Crystal	Space group	Functional	Result
SrPd4CuSb2	R-3m	r2SCAN meta-GGA	C_abs/V of a small sphere in water (400–700 nm) 26 μm²/μm³; C_abs/V of a small sphere in water (700–1350 nm) 6.1 μm²/μm³
monoclinic RbUBS4	P2_1/m	r2SCAN meta-GGA	magnitude of the U spin magnetic moment with spin-orbit coupling 1.82 μB; total spin moment (SOC included) 1.91 μB per formula unit
trigonal CaAlNpO6	P-31c	r2SCAN meta-GGA	volume per atom 13.0 A^3/atom
La3Au3In8	C2/m	r2SCAN meta-GGA	unscreened plasma frequency 2.92 eV; rms band velocity at the Fermi level 4.53 ×10⁵ m/s; ρλ 28.2 ×10⁻¹⁶ Ω m²; smallest intraband plasma frequency 2.23 eV; maximum plasma frequency 3.23 eV; ρλ product along the best axis 22.7 ×10⁻¹⁶ Ω m²
tetragonal Mg2In9Bi	P4/mmm	r2SCAN meta-GGA	absorptive part of the interband relative permittivity at 0.5 eV 228; absorptive part of the interband relative permittivity at 0.75 eV 113; absorptive part of the interband relative permittivity at 1 eV 85; absorptive part of the interband relative permittivity at 1.25 eV 60; absorptive part of the interband relative permittivity at 1.5 eV 38; absorptive part of the interband relative permittivity at 2 eV 18
cubic ZrCoPdZn	F-43m	r2SCAN meta-GGA	Zr 4d orbital occupancy per atom 3.3; occupied Zr 4d band centre relative to EF -2.49 eV; Co 3d orbital occupancy per atom 7.8; occupied Co 3d band centre relative to EF -2.07 eV; Pd 4d orbital occupancy per atom 9.2; occupied Pd 4d band centre relative to EF -3.84 eV
larsenite (PbZnSiO4)	-	r2SCAN meta-GGA	calculated energy band gap 3.50 eV
BaRuIn3	Pm-3m	r2SCAN meta-GGA	⟨V_Bader⟩(Ba) 30.1 Å^3; ⟨V_Bader⟩(Ru) 23.1 Å^3; ⟨V_Bader⟩(In) 28.7 Å^3
tetragonal LaRuGa	P4/nmm	r2SCAN meta-GGA	formation energy per atom -0.60 eV per atom
tetragonal Ba2Ag4Sb3As	P-4m2	r²SCAN+rVV10	⟨V_Bader⟩(Ba) 27.3 Å^3; ⟨V_Bader⟩(Ag) 22.0 Å^3; ⟨V_Bader⟩(Sb) 30.2 Å^3; ⟨V_Bader⟩(As) 25.7 Å^3
Sc2CoCuC	P4/mmm	r2SCAN meta-GGA	absorptive part of the interband relative permittivity at 0.5 eV 69; absorptive part of the interband relative permittivity at 0.75 eV 29; absorptive part of the interband relative permittivity at 1 eV 25; absorptive part of the interband relative permittivity at 1.25 eV 20; absorptive part of the interband relative permittivity at 1.5 eV 14; absorptive part of the interband relative permittivity at 2 eV 14
rhombohedral Ti2AlC	R3m	r2SCAN meta-GGA	unscreened plasma frequency 3.59 eV; rms band velocity at the Fermi level 4.73 ×10⁵ m/s; ρλ 18.9 ×10⁻¹⁶ Ω m²; smallest intraband plasma frequency 1.40 eV; maximum plasma frequency 4.28 eV; ρλ product along the best axis 13.4 ×10⁻¹⁶ Ω m²
orthorhombic Tb3Rh3Ga8	Immm	r2SCAN meta-GGA	real part of the dielectric function at 633 nm 2.5; ε2 at 633 nm 22
rhombohedral InAlO3	R-3	r2SCAN meta-GGA	volume per atom 10.5 A^3/atom
triclinic SrAs2Se4	P1	r²SCAN+SOC	SOC-induced valence-band spin splitting 64 meV; conduction-band spin splitting 18 meV
Ag2GaTe3	Cc	r²SCAN+rVV10	Ga–Te nearest-neighbor distance 2.60 Å; Ag–Te nearest-neighbor distance 2.72 Å
orthorhombic Li5VO(PO4)2	Ibam	r²SCAN+U	distance to the convex hull 50 meV/atom; crystallographic density Dx 2.92 g/cm³
orthorhombic Zr2ICl5	Amm2	r²SCAN+rVV10 shifted to the HSE06 gap	direct absorption onset at α = 10 μm⁻¹ 1.23 eV; ideal solar cell efficiency for a 0.5 μm thick absorber with direct absorption only 25.7 %
Zn3P2S8	P-3m1	r2SCAN meta-GGA	avg. Bader charge (Zn) 1.05 e; avg. Bader charge (P) 1.52 e; avg. Bader charge (S) -0.77 e
hexagonal NaSc2S3	P6_3/mmc	r2SCAN meta-GGA	calculated energy band gap 0.00 eV
HfGeTe	P4/nmm	r2SCAN meta-GGA	shortest Ge–Ge bond length 2.74 Å; Hf–Ge nearest-neighbor distance 2.85 Å; Hf–Te nearest-neighbor distance 2.96 Å
Ti6CrIr5	Cmmm	r2SCAN meta-GGA	formation energy per atom -0.83 eV per atom
monoclinic Ba2Au2In3	C2/m	r2SCAN meta-GGA	Au–In nearest-neighbor distance 2.82 Å; Ba–Au nearest-neighbor distance 3.48 Å
Sr2InAl	Amm2	r2SCAN meta-GGA	electric field gradient Vzz at In 12.5 ×10²¹ V/m²; asymmetry parameter of the electric field gradient at In 0.03; size of the In NMR quadrupolar coupling CQ 233 MHz; highest ν_NQR(In) 38.9 MHz; electric field gradient Vzz at Al 2.12 ×10²¹ V/m²; asymmetry parameter of the electric field gradient at Al 0.15
monoclinic Rb3Y2BiSe6	C2/m	r²SCAN shifted to the HSE06 gap+SOC	direct absorption onset at α = 1 μm⁻¹ 2.77 eV; calculated optical absorption onset relative to Eg 0.03 eV; direct absorption onset at α = 10 μm⁻¹ 2.78 eV; direct absorption coefficient at 589 nm 0.00 per μm; ideal solar cell efficiency for a 0.5 μm thick absorber with direct absorption only 7.5 %
triclinic C10H18O3	P-1	r²SCAN+rVV10	stiffness matrix element C44 2.8 GPa; stiffness matrix element C55 5.8 GPa; stiffness matrix element C66 6.6 GPa; stiffness matrix element C14 -1.9 GPa; stiffness matrix element C15 -1.4 GPa; stiffness matrix element C16 -0.6 GPa
Y3Ag2Al9	Immm	r2SCAN meta-GGA	real part of the dielectric function at 633 nm 2.0; ε2 at 633 nm 31
tetragonal CoMnGaO4	P4_122	r²SCAN+U	ab-plane effective electron mass 1.3 m₀
orthorhombic LaNiZn2Al	Imm2	r2SCAN meta-GGA	size of the Ni NMR quadrupolar coupling CQ 7.30 MHz; highest ν_NQR(Ni) 3.66 MHz; electric field gradient Vzz at Al -1.43 ×10²¹ V/m²; asymmetry parameter of the electric field gradient at Al 0.83; size of the Al NMR quadrupolar coupling CQ 5.08 MHz; highest ν_NQR(Al) 1.38 MHz
monoclinic W2As3	P2_1/m	r2SCAN meta-GGA	avg. Bader charge (W) 0.76 e; avg. Bader charge (As) -0.51 e
cubic NdCu3Fe4O12	Im-3	r²SCAN+U	Nd 5d orbital occupancy per atom 1.2; band center ε_5d − E_VBM of occupied Nd states -3.15 eV; Cu 3d orbital occupancy per atom 9.1; band center ε_3d − E_VBM of occupied Cu states -3.91 eV; Fe 3d orbital occupancy per atom 5.6; band center ε_3d − E_VBM of occupied Fe states -5.52 eV
tetragonal SrLa4Te5	I4/mmm	r²SCAN+rVV10	reflectance (λ = 450 nm) 14 %; reflectance (λ = 550 nm) 12 %; reflectance (λ = 633 nm) 23 %; reflectance (λ = 650 nm) 23 %